{"formula": "CdI₂", "case": "two-dimensional (2D) nanosheet", "xc": "DFT-HSE06", "electron affinity χ [eV]": 3.78}
{"formula": "Sc₃Pd₄Zn₂", "sg": "#12", "xc": "PET-OMat-S (machine-learned potential)", "G_H [GPa]": 28.62, "VRH-averaged elastic modulus E [GPa]": 78.42, "ν_H": 0.370, "polycrystalline longitudinal sound velocity [km/s]": 4.334, "isotropic aggregate V_S [km/s]": 1.970, "Debye temperature Θ_D from the average sound velocity [K]": 255.7}
{"formula": "Sb4SSeTe4", "case": "sheet, +2% uniaxial strain along a shortest lattice vector, other dimensions held", "xc": "DFT-PBEsol", "m_h* (harmonic average over directions) [m_e]": 0.318, "strain energy E_s [meV/atom]": 2.240, "σ_2D (uniaxial, tensile positive) [N/m]": 1.212}
{"formula": "GeBiSe₃", "sg": "#148", "xc": "optPBE-vdW", "formation energy from the elements [eV per atom]": -0.34}